Simulation summary

FeIr2Ni in P4/mmm; PBE (remark: not the ground state; doubtful); DOS spin polarization near EF: 17.28 %
intermetallic YRu3GaBi in P-6m2, no. 187; r2SCAN (remark: doubtful); DOS spin polarization near EF: -41.58 %
cubic RuSrO3; PBE; DOS spin polarization near EF: 4.87 %
Cu2CdSnO4 in P-3m1, +0.5% biaxial strain in the (10-10) plane; PBEsol; DOS spin polarization near EF: -35.39 %; largest local spin magnetic moment μ_spin: 0.177 Bohr magnetons; energy relative to the unstrained structure: 0.372 meV per atom; average in-plane stress (tensile positive): 0.965 GPa
barium titanium ruthenium oxide Ba2TiRuO6 in P4/mmm, no. 123; PBEsol (remark: doubtful); DOS spin polarization near EF: 20.26 %; largest local spin magnetic moment μ_spin: 0.280 Bohr magnetons
Fe6CoNi5 in P4/mmm, +1% biaxial strain in the (001) plane; PBEsol; DOS spin polarization near EF: -34.34 %; largest local spin magnetic moment μ_spin: 2.597 Bohr magnetons; energy relative to the unstrained structure: 1.173 meV per atom; average in-plane stress (tensile positive): 2.139 GPa
TiCo in Pm-3m; PBE (remark: not the ground state; doubtful); DOS spin polarization near EF: 45.99 %
NdC3O6H3 in R3m; PBEsol; DOS spin polarization near EF: 100 %; largest local spin magnetic moment μ_spin: 2.823 Bohr magnetons
CrSn2 in P6422; PBE (remark: not the ground state; doubtful); DOS spin polarization near EF: 12.67 %
barium tantalum titanium oxide Ba3TaTi2O9 in P4/mmm, no. 123; r2SCAN (remark: doubtful); DOS spin polarization near EF: 43.41 %
manganese antimonide Mn2Sb in P4/nmm, no. 129, FM ordering; PBEsol (remark: doubtful); DOS spin polarization near EF: -29.16 %
Fe3Pt4Ni5 in Amm2; PBEsol; DOS spin polarization near EF: -48.91 %; largest local spin magnetic moment μ_spin: 2.993 Bohr magnetons
strontium hafnium ruthenium oxide Sr3HfRuO7 in I4mm, no. 107, (001)-plane biaxial strain: +1.6%, cell clamped out of plane; PBE; DOS spin polarization near EF: -52.91 %; largest local spin magnetic moment μ_spin: 1.516 Bohr magnetons; average in-plane stress (tensile positive): 4.769 GPa
Mn6IrFeN2 in Fm-3m, -1.2% biaxial strain in the (001) plane; PBE; DOS spin polarization near EF: 9.00 %; largest local spin magnetic moment μ_spin: 2.755 Bohr magnetons; average in-plane stress (tensile positive): -8.092 GPa
zirconium vanadium nitride ZrVN2 in P4/mmm, no. 123; PBEsol (remark: doubtful); DOS spin polarization near EF: 25.39 %; largest local spin magnetic moment μ_spin: 0.520 Bohr magnetons
intermetallic NbMoCo6 in P-6m2, no. 187; PBE; DOS spin polarization near EF: 4.64 %; largest local spin magnetic moment μ_spin: 0.437 Bohr magnetons
cubic perovskite RuBaO3; revPBE; DOS spin polarization near EF: -0.25 %
intermetallic MgNd2Cu2 in P4/mbm, no. 127, -1.6% (001) biaxial strain; PBEsol; DOS spin polarization near EF: 82.05 %; largest local spin magnetic moment μ_spin: 3.169 Bohr magnetons; average in-plane stress (tensile positive): -0.687 GPa
lithium niobium osmium oxide Li2NbOsO6 in R3, no. 146, (0001)-plane biaxial strain: -2.4%, cell clamped out of plane; PBE; DOS spin polarization near EF: 41.62 %; largest local spin magnetic moment μ_spin: 1.573 Bohr magnetons; energy relative to the unstrained structure: 12.72 meV per atom; average in-plane stress (tensile positive): -7.810 GPa
MoLa2N2O2 in P-6m2, no. 187, under 1.5 GPa; WC (remark: doubtful); DOS spin polarization near EF: -23.20 %
intermetallic Fe2Co3Ag3 in P4mm, no. 99, [001] axis strained by +1.5%, remaining dimensions unchanged; LDA (remark: doubtful); DOS spin polarization near EF: -56.22 %
zinc manganese silicide Zn2MnSi in Fm-3m, no. 225, under 12 GPa; PBEsol; DOS spin polarization near EF: -40.73 %; largest local spin magnetic moment μ_spin: 3.084 Bohr magnetons
iron nickel nitride Fe3NiN in Pm-3m, no. 221; PBEsol; DOS spin polarization near EF: -47.36 %
intermetallic RhCu in P-6m2, no. 187; AM05 (remark: doubtful); DOS spin polarization near EF: -5.26 %